Calculated properties

Crystal	Space group	Case	Method	Substitutional energy [eV]
In3AlAsSb3	Amm2	Si substituting for Al, 1 in 4	PET-OMat-S (machine-learned potential)	0.9